DFT results

Task: estimate the r2SCAN+rVV10 result for the K2SiF6(111)/Nb2O5(100) interface.
Answer: W_sep 0.367 J/m2, shortest interatomic distance across the interface 2.57 Å and interfacial dipole -0.956 eV

Task: estimate the r2SCAN+rVV10 with HSE06 band edges result for a film of SnO2(100) on AgAlO2(11-20).
Answer: barrier height for holes going from the film to the substrate -2.23 eV and barrier height for electrons going from the substrate to the film -2.25 eV